Computed values

* alpha-Ge, Au_Ge defect, ground-state structure at each charge state q: r2SCAN meta-GGA (remark: the spin is unsure) elastic dipole P at charge 0, with Pij = P δij (positive for expansion of the host) 2.1 eV
* zinc-blende InP in F-43m, Co on In's site, in its lowest form at each charge: DD-r²SCAN diagonal component of the isotropic elastic dipole tensor, P11 = P22 = P33 (charge state -1, EF at VBM, positive for lattice expansion) -6.7 eV
* cubic Co in Fm-3m, Hf_Co defect: RPBE (remark: this method missed its lab check) principal value of the isotropic elastic dipole tensor, P (positive = expansive) 11.1 eV